Simulation summary

monoclinic (P21/c) ZrO2 with Mg on 6.25% of the cation sites and compensating vacancies on 3.12% of the O sites (clamped to the polar phase's (111) plane at +2% biaxial strain, in its own lowest orientation, one quasi-random Zr30Mg2O62 cell) was studied in r2SCAN+rVV10, where its mean Mg charge state from Bader partitioning, positive for electron loss equals 1.77 e, its mean Zr charge state from Bader partitioning, positive for electron loss equals 2.67 e and its mean O charge state from Bader partitioning, positive for electron loss equals -1.35 e.

monoclinic (P21/c) ZrO2 with Mg on 3.12% of the cation sites and compensating vacancies on 1.56% of the O sites (clamped to the polar phase's (111) plane at -1% biaxial strain, in its own lowest orientation, one quasi-random Zr31MgO63 cell) was studied in r2SCAN+rVV10 (remark: the monoclinic phase is strongly distorted), where its mean Mg charge state from Bader partitioning, positive for electron loss equals 1.77 e, its mean Zr charge state from Bader partitioning, positive for electron loss equals 2.69 e and its mean O charge state from Bader partitioning, positive for electron loss equals -1.35 e.

Mg-substituted polar orthorhombic Hf0.5Zr0.5O2 with Mg on 6.25% of cation sites and 3.12% of the O sites vacant to compensate it ((111) film, ε_xx = ε_yy = 0%, single SQS cell (Hf15Zr15Mg2O62)) was studied in r2SCAN+rVV10, where its mean Mg charge state from Bader partitioning, positive for electron loss equals 1.77 e, its mean Hf charge state from Bader partitioning, positive for electron loss equals 2.72 e, its mean Zr charge state from Bader partitioning, positive for electron loss equals 2.69 e and its mean O charge state from Bader partitioning, positive for electron loss equals -1.37 e.

monoclinic (P21/c) HfO2 with Mg on 6.25% of the cation sites and compensating vacancies on 3.12% of the O sites (clamped to the polar phase's (001) plane at 0% biaxial strain, in its own lowest orientation, one quasi-random Hf30Mg2O62 cell) was studied in r2SCAN+rVV10, where its mean Mg charge state from Bader partitioning, positive for electron loss equals 1.77 e, its mean Hf charge state from Bader partitioning, positive for electron loss equals 2.71 e and its mean O charge state from Bader partitioning, positive for electron loss equals -1.37 e.

Within r2SCAN+rVV10, polar orthorhombic (Pca21) Hf0.5Zr0.5O2 with Mg on 3.12% of the cation sites and compensating vacancies on 1.56% of the O sites (clamped to the polar phase's (001) plane at -2% biaxial strain, in its own lowest orientation, one quasi-random Zr16Hf15MgO63 cell) is found to have a mean Mg charge state from Bader partitioning, positive for electron loss of 1.77 e, a mean Hf charge state from Bader partitioning, positive for electron loss of 2.73 e, a mean Zr charge state from Bader partitioning, positive for electron loss of 2.69 e and a mean O charge state from Bader partitioning, positive for electron loss of -1.36 e.

Mg-doped, O-deficient tetragonal HfO2 (P42/nmc) with Mg on 3.12% of cation sites and compensating vacancies on 1.56% of O sites (zero stress, one Hf31MgO63 special quasirandom structure (SQS)) was studied in r2SCAN+rVV10, where its mean Mg charge state from Bader partitioning, positive for electron loss equals 1.77 e, its mean Hf charge state from Bader partitioning, positive for electron loss equals 2.74 e and its mean O charge state from Bader partitioning, positive for electron loss equals -1.37 e.

Within r2SCAN+rVV10, Mg-doped antipolar orthorhombic Pbca HfO2 with 3.12% Mg on the cation sites and 1.56% charge-compensating O vacancies on the O sites (in-plane lattice fixed to the polar phase's (111) plane at 0% biaxial strain, most stable orientation of this phase, one Hf31MgO63 special quasirandom structure) is found to have a mean Mg charge state from Bader partitioning, positive for electron loss of 1.77 e, a mean Hf charge state from Bader partitioning, positive for electron loss of 2.73 e and a mean O charge state from Bader partitioning, positive for electron loss of -1.37 e.

Within r2SCAN+rVV10, polar orthorhombic (Pca21) ZrO2 with Mg on 3.12% of the cation sites and W on 3.12% of the cation sites (stress-free, one quasi-random Zr30MgWO64 cell) is found to have a mean Mg charge state from Bader partitioning, positive for electron loss of 1.78 e, a mean Zr charge state from Bader partitioning, positive for electron loss of 2.69 e, a mean W charge state from Bader partitioning, positive for electron loss of 3.14 e and a mean O charge state from Bader partitioning, positive for electron loss of -1.34 e.

Within r2SCAN+rVV10, Mg-doped monoclinic ZrO2 (P21/c) with Mg on 6.25% of cation sites and charge-compensating vacancies on 3.12% of O sites (zero stress, one Zr30Mg2O62 special quasirandom structure (SQS)) is found to have a mean Mg charge state from Bader partitioning, positive for electron loss of 1.77 e, a mean Zr charge state from Bader partitioning, positive for electron loss of 2.68 e and a mean O charge state from Bader partitioning, positive for electron loss of -1.35 e.

Within r2SCAN+rVV10, Mg-doped monoclinic Hf0.5Zr0.5O2 (P21/c) with Mg on 9.38% of cation sites and charge-compensating vacancies on 4.69% of O sites (zero stress, one Zr15Hf14Mg3O61 special quasirandom structure (SQS)) is found to have a mean Mg charge state from Bader partitioning, positive for electron loss of 1.77 e, a mean Hf charge state from Bader partitioning, positive for electron loss of 2.71 e, a mean Zr charge state from Bader partitioning, positive for electron loss of 2.68 e and a mean O charge state from Bader partitioning, positive for electron loss of -1.37 e.

Within r2SCAN+rVV10, polar orthorhombic (Pca21) Hf0.5Zr0.5O2 with Mg on 3.12% of the cation sites, compensating vacancies on 1.56% of the O sites and uncompensated vacancies on 3.12% of the O sites (stress-free, one quasi-random Zr16Hf15MgO61 cell) is found to have a mean Mg charge state from Bader partitioning, positive for electron loss of 1.77 e, a mean Hf charge state from Bader partitioning, positive for electron loss of 2.66 e, a mean Zr charge state from Bader partitioning, positive for electron loss of 2.60 e and a mean O charge state from Bader partitioning, positive for electron loss of -1.36 e.